HISS run on iron nickel boride (Fe2NiB3) (space group No. 155) finished: calculated E_gap = 0.00 eV
PET-OMat-S+D3(BJ) (machine-learned potential) run on C56H62Sn2 (space group No. 2) finished: volume = 9.3 Å³/atom